Computed values

HSE06 run on a Si vacancy near the interface of Al2O3 on Si(001), 8.6 Å into the Si from interface 1, the upper (001) face of Si against Al2O3, at a site bonded to 4 Si (remark: one site in one model; a nearby site is lower; a lower state of another sort isn't counted; this method missed its lab check) finished: ε(+1/0) − E_VBM, Si = 0.19 eV, CTL (+1/0) depth below the Si CBM = 0.94 eV, thermodynamic charge-state transition energy (+1/0) measured from the valence band top of amorphous Al2O3 = 2.40 eV, energy from the +1/0 transition level up to the amorphous Al2O3 CBM = 3.04 eV
HISS run on an O vacancy near the interface of Hf0.5Zr0.5O2/SiO2 on Si(001), 0.9 Å into the amorphous SiO2 from interface 2, the first interface of SiO2 with Hf0.5Zr0.5O2, at a site bonded to 1 Si + 1 Zr (remark: one site in one model; a metastable level in HSE06; the same calculation in HSE06 missed its lab check) finished: ε(+1/0) − E_VBM, Si = 0.26 eV
r2SCAN run on interstitial Cu defect in the near-interface region of model 2 of the SiO2/Si(001) stack, 2.7 Å into the Si from interface 1, bonded to 1 O + 6 Si at charge +1, bonded to 1 O + 1 Si at charge -1 (remark: one site in one model; one charge is only metastable) finished: ε(+1/0) − E_VBM, Si = 0.91 eV
HISS run on V_Si + 4 H near the Si3N4/Si(001) interface, 3.8 Å on the silicon side of interface no. 1 (remark: one site in one model; one charge is only metastable; the same calculation in HSE06 missed its lab check) finished: ε(+2/0) − E_VBM, Si = -0.09 eV, ε(+1/0) − E_VBM, Si = -0.25 eV
HISS run on an O vacancy with added H near the interface of HfO2/SiO2 on Si(001), 0.1 Å into the amorphous SiO2 from interface 1, the upper (001) face of Si against SiO2 (remark: one site in one model; the same calculation in HSE06 missed its lab check) finished: ε(+1/-1) − E_VBM, Si = 1.07 eV
HSE06 run on N on Si's site near the interface of HfO2 on Si(001), 1.8 Å into the Si from interface 1, the upper (001) face of Si against HfO2 (remark: one site in one model; one charge is only metastable; includes a wider rearrangement of the stack; its rebonding leaves an atom further out short of a bond; this method missed its lab check) finished: ε(-1/-2) − E_VBM, Si = 2.77 eV
TASK run on H interstitial close to the Si(001)/Si2N2O interface, d = 0.5 Å into Si from interface 1, 1-fold Si coordination for q = +1, 1-fold for q = -1 (remark: one site in one model; a metastable level in HSE06; includes a wider rearrangement of the stack; the same calculation in HSE06 missed its lab check) finished: ε(+1/0) − E_VBM, Si = 0.71 eV
TASK run on Si monovacancy near the interface between Si4O5N2 and Si(001), 0.6 Å into the Si from interface 2, at a site bonded to 2 O + 2 Si (remark: one site in one model; one charge is only metastable; a nearby site is lower; a lower state of another sort isn't counted; the defect moves or rebonds away from this site; includes a wider rearrangement of the stack; its rebonding leaves an atom further out short of a bond; the same calculation in HSE06 missed its lab check) finished: ε(0/-1) − E_VBM, Si = 1.23 eV, ε(0/-2) − E_VBM, Si = 1.03 eV